L10 TiGa, (001) plane strained biaxially by +1.2% | PET-MAD-S 1.6 (machine-learned potential) | V/N: 15.7 Å3/atom